r2SCAN+rVV10 predicts that KAg2NbSe4 (space group Ama2) (remark: has imaginary modes; without LO-TO splitting) has a top optical phonon of 316 cm-1.